As measured, HfN (Fm-3m) has a formation enthalpy of -374 kJ/mol (298 K). Within r2SCAN, rock-salt hafnium nitride (Fm-3m) is found to have a formation energy from the elements of -1.88 eV/atom.
Sr₂Zn₃Al₅ intermetallic (P-4m2) was studied in PBEsol, where its formation energy from the elements equals -0.24 eV/atom.
Within LDA, Nb₂V₂Pt intermetallic (P2/m) (remark: doubtful: it includes the strain energy of another functional's geometry) is found to have a formation energy from the elements of -0.17 eV/atom.
BaGa₆ intermetallic (Cmcm) was studied in LDA (remark: doubtful: it includes the strain energy of another functional's geometry), where its formation energy from the elements equals -0.32 eV/atom.
CoPdB₂ (cobalt palladium boride) (Pmc2₁) was studied in AM05 (remark: doubtful: it includes the strain energy of another functional's geometry), where its formation energy from the elements equals -0.20 eV/atom.
Within PBEsol, MgTaIr₂ intermetallic (Fm-3m) is found to have a formation energy from the elements of -0.51 eV/atom.
NiPtSi₂ (nickel platinum silicide) (Pmn2₁) was studied in HSE06, where its formation energy from the elements equals -0.65 eV/atom.
Ba2PH (P4/nmm) was studied in PBEsol, where its formation energy from the elements equals -0.84 eV/atom.
La₂Pt₈NiPd intermetallic (P6₃/mmc) was studied in SCAN+rVV10 (remark: doubtful: it includes the strain energy of another functional's geometry), where its formation energy from the elements equals -0.83 eV/atom.
indium(I) selenide (In₂Se) (Pnnm) was studied in PBEsol, where its formation energy from the elements equals -0.23 eV/atom.
Pd₄Au₅ intermetallic (C2/m) was studied in MS-PBEl, where its formation energy from the elements equals -0.09 eV/atom.
RbKAgP (rubidium potassium silver phosphide) (P2₁/m) was studied in r2SCAN, where its formation energy from the elements equals -0.43 eV/atom.